## TiSiC₂ (R3m, #160), P = 4.5 GPa
DFT-HSE06 results
calculated smallest direct gap: 2.222 eV

## Mg₄PdAg (P4/mmm, #123)
AM05 results
calculated band gap: 0.0 eV